Simulation summary

crystal	system	theory	niobium 4d content of the orbital vacated by vertical electron removal [%]	carbon 2p content of the orbital vacated by vertical electron removal [%]	root-mean-square (RMS) radius of the orbital from which the electron is removed in vertical ionization [Å]
gaseous Nb(NMe2)4	name: tetrakis(dimethylamido)niobium	ωB97M-V//ωB97X-D3(BJ)	90	5	1.4